Computed values

According to PBEsol (partly with r2SCAN force constants) + T-matrix and Boltzmann transport, H_{P} in zinc-blende InP (space group F-43m) (1×10²⁰ cm⁻³ neutral defects, hydrogen relaxed off-site into a vacancy–interstitial-like configuration, at 300 K in the relaxation time approximation) (remark: the same calculation in r2SCAN missed its lab check) has a frequency below which phonons contribute 50% of κ_L of 0.76 THz and a phonon mean free path Λ corresponding to a normalized cumulative thermal conductivity of 50% of 590 nm.
According to PBEsol (partly with r2SCAN force constants) + T-matrix and Boltzmann transport, Ag on C's site in 4H-SiC (space group P63mc) (4H polytype, hexagonal (h) C site, charge +3, no free-carrier scattering, 1e20 defects/cm³, 300 K, relaxation-time approximation) (remark: the same calculation in r2SCAN missed its lab check on dopants that give free carriers; the defect's scattering is probably a little low; from a small supercell, whose images affect the defect strongly) has a frequency below which phonons contribute 50% of κ_L of 4.7 THz and a phonon mean free path Λ corresponding to a normalized cumulative thermal conductivity of 50% of 270 nm.
According to HSE06 (partly with r2SCAN force constants) + T-matrix and Boltzmann transport, Mo_{Ga} in zinc-blende GaAs (space group F-43m) (defect density 1e20 cm-3, +1 charge state, 2 unpaired spins, 300 K, BTE-RTA, electron-phonon scattering not included) (remark: the same calculation in r2SCAN missed its lab check on dopants that give free carriers; the defect's scattering is probably a little low; leaves out scattering by the defect's spin or reorientation; from a small supercell, whose images affect the defect strongly) has a frequency below which phonons contribute 50% of κ_L of 1.6 THz and a phonon mean free path Λ corresponding to a normalized cumulative thermal conductivity of 50% of 240 nm.
At the HSE06 (partly with r2SCAN force constants) + T-matrix and Boltzmann transport level, Bi_{C} in diamond (C) (+1 charge state, 1 × 10²⁰ defects per cm³, at 300 K within the relaxation time approximation, excluding scattering by free carriers) (remark: the same calculation in r2SCAN missed its lab check on dopants that give free carriers; from a small supercell, whose images affect the defect strongly) shows a frequency below which phonons contribute 50% of κ_L of 14 THz and a phonon mean free path Λ corresponding to a normalized cumulative thermal conductivity of 50% of 120 nm.
At the r2SCAN + T-matrix and Boltzmann transport level, Rh_{Al} in alpha-Al2O3 (neutral defects, 1 × 10²⁰ cm⁻³, 300 K, RTA) (remark: this method missed its lab check) shows a frequency below which phonons contribute 50% of κ_L of 4.2 THz and a phonon mean free path Λ corresponding to a normalized cumulative thermal conductivity of 50% of 47 nm.
At the PBEsol (partly with r2SCAN force constants) + T-matrix and Boltzmann transport level, Li_{Al} in wurtzite AlN (neutral charge state, spin moment 2 μ_B, defect density 1×10²⁰ cm⁻³, within the RTA at 300 K) (remark: the same calculation in r2SCAN missed its lab check; leaves out scattering by the defect's spin or reorientation; the change in the bonds probably reaches beyond the atoms calculated; rough, as its electronic state depends on the k-points; sensitive to a small gap between the defect's levels) shows a frequency below which phonons contribute 50% of κ_L of 3.2 THz and a phonon mean free path Λ corresponding to a normalized cumulative thermal conductivity of 50% of 340 nm.
At the PBEsol (partly with r2SCAN force constants) + T-matrix and Boltzmann transport level, N_{i} in Si-I (+1 charge state, 1 × 10²⁰ defects per cm³, at 300 K within the relaxation time approximation, excluding scattering by free carriers) (remark: the same calculation in r2SCAN missed its lab check on dopants that give free carriers; from a small supercell, whose images affect the defect strongly; rough, as an atom is too loosely held to be harmonic) shows a frequency below which phonons contribute 50% of κ_L of 1.5 THz and a phonon mean free path Λ corresponding to a normalized cumulative thermal conductivity of 50% of 380 nm.
At the HSE06 (partly with r2SCAN force constants) + T-matrix and Boltzmann transport level, S_{O} in Ga1 In1 O4 Zn1 (space group R3m) (ordered cell, site: O, coordination: 1 Ga + 3 Zn, charge: 0, defect conc.: 1E+20 cm-3, temp.: 300 K, relaxation-time approx.) (remark: the same calculation in r2SCAN missed its lab check; the real, disordered material conducts heat much less well) shows a frequency below which phonons contribute 50% of κ_L of 1.6 THz and a phonon mean free path Λ corresponding to a normalized cumulative thermal conductivity of 50% of 240 nm.
At the PBEsol (partly with r2SCAN force constants) + T-matrix and Boltzmann transport level, B on Mg's site in MgO (space group Fm-3m) (charge +1, B relaxed off the site, no free-carrier scattering, 1e20 defects/cm³, 300 K, relaxation-time approximation) (remark: the same calculation in r2SCAN missed its lab check on dopants that give free carriers; the defect's scattering is probably a little low) shows a frequency below which phonons contribute 50% of κ_L of 5.3 THz and a phonon mean free path Λ corresponding to a normalized cumulative thermal conductivity of 50% of 32 nm.
According to r2SCAN + T-matrix and Boltzmann transport, V_In in bixbyite In2O3 (space group Ia-3) (indium site of S6 point symmetry, charge q = -3, scattering from mobile carriers omitted, [defect] = 1 × 10²⁶ m⁻³, temperature 300 K, relaxation-time approx.) (remark: this method missed its lab check on dopants that give free carriers; the defect's scattering is probably a little low; a lower structure may have been missed; this charge state may not be the stable one) has a frequency below which phonons contribute 50% of κ_L of 1.2 THz and a phonon mean free path Λ corresponding to a normalized cumulative thermal conductivity of 50% of 140 nm.
According to PBEsol (partly with r2SCAN force constants) + T-matrix and Boltzmann transport, Si_{Sb} in zinc-blende AlSb (-1 charge state, 1 × 10²⁰ defects per cm³, at 300 K within the relaxation time approximation, excluding scattering by free carriers) (remark: the same calculation in r2SCAN missed its lab check on dopants that give free carriers; the defect's scattering is probably a little low) has a frequency below which phonons contribute 50% of κ_L of 1.1 THz and a phonon mean free path Λ corresponding to a normalized cumulative thermal conductivity of 50% of 570 nm.
At the PBEsol (partly with r2SCAN force constants) + T-matrix and Boltzmann transport level, Hf_{Ga} in zinc-blende GaP (space group F-43m) (+1 charge state, 1 × 10²⁰ defects per cm³, at 300 K within the relaxation time approximation, excluding scattering by free carriers) (remark: the same calculation in r2SCAN missed its lab check on dopants that give free carriers; the defect's scattering is probably a little low; from a small supercell, whose images affect the defect strongly) shows a frequency below which phonons contribute 50% of κ_L of 1.2 THz and a phonon mean free path Λ corresponding to a normalized cumulative thermal conductivity of 50% of 400 nm.
According to PBEsol (partly with r2SCAN force constants) + T-matrix and Boltzmann transport, C_{Ga} in α-Ga2O3 (charge state +1, off-center C, free-carrier scattering neglected, defect concentration 1×10²⁰ cm⁻³, 300 K, RTA) (remark: the same calculation in r2SCAN missed its lab check on dopants that give free carriers; the defect's scattering is probably a little low) has a frequency below which phonons contribute 50% of κ_L of 2.3 THz and a phonon mean free path Λ corresponding to a normalized cumulative thermal conductivity of 50% of 57 nm.
At the PBEsol (partly with r2SCAN force constants) + T-matrix and Boltzmann transport level, C on N's site in BN (space group F-43m) (charge -1, no free-carrier scattering, 1e20 defects/cm³, 300 K, relaxation-time approximation) (remark: the same calculation in r2SCAN missed its lab check on dopants that give free carriers; the defect's scattering is probably a little low) shows a frequency below which phonons contribute 50% of κ_L of 10 THz and a phonon mean free path Λ corresponding to a normalized cumulative thermal conductivity of 50% of 310 nm.
At the r2SCAN + T-matrix and Boltzmann transport level, interstitial Li in zinc-blende GeSi (space group F-43m) (ordered model, charge +1, no free-carrier scattering, 1e20 defects/cm³, 300 K, relaxation-time approximation) (remark: this method missed its lab check on dopants that give free carriers; the real, disordered material conducts heat much less well) shows a frequency below which phonons contribute 50% of κ_L of 1.9 THz and a phonon mean free path Λ corresponding to a normalized cumulative thermal conductivity of 50% of 1000 nm.
At the PBEsol (partly with r2SCAN force constants) + T-matrix and Boltzmann transport level, Hf_{Ge} in diamond-cubic Ge (space group Fd-3m) (1×10²⁰ cm⁻³ neutral defects, hafnium relaxed off-site into a vacancy–interstitial-like configuration, at 300 K in the relaxation time approximation) (remark: the same calculation in r2SCAN missed its lab check; rough, as its electronic state depends on the k-points; the host's gap nearly or wholly closes in this functional; rough, as an atom is too loosely held to be harmonic; sensitive to a small gap between the defect's levels) shows a frequency below which phonons contribute 50% of κ_L of 2.0 THz and a phonon mean free path Λ corresponding to a normalized cumulative thermal conductivity of 50% of 22 nm.
According to r2SCAN + T-matrix and Boltzmann transport, a vanadium substitutional on Hf in monoclinic HfO2 (space group P21/c) (+1 charge state, 1 × 10²⁰ defects per cm³, at 300 K within the relaxation time approximation, excluding scattering by free carriers) (remark: this method missed its lab check on dopants that give free carriers; the defect's scattering is probably a little low; the host's anharmonic force constants fit less well than usual) has a frequency below which phonons contribute 50% of κ_L of 2.1 THz and a phonon mean free path Λ corresponding to a normalized cumulative thermal conductivity of 50% of 36 nm.
According to PBEsol (partly with r2SCAN force constants) + T-matrix and Boltzmann transport, Be on In's site in zinc-blende InAs (space group F-43m) (charge -1, no free-carrier scattering, 1e20 defects/cm³, 300 K, relaxation-time approximation) (remark: the same calculation in r2SCAN missed its lab check on dopants that give free carriers; the defect's scattering is probably a little low; the host's gap nearly or wholly closes in this functional) has a frequency below which phonons contribute 50% of κ_L of 0.93 THz and a phonon mean free path Λ corresponding to a normalized cumulative thermal conductivity of 50% of 330 nm.